Simulation summary

formula & symmetry & functional & diffusion Monte Carlo correction to the cohesive energy [eV atom⁻¹] \\
\hline
CsSrI3 & No. 62 & diffusion Monte Carlo on cohesion (with LDA's fixed nodes, against r2SCAN) & 0.09 \\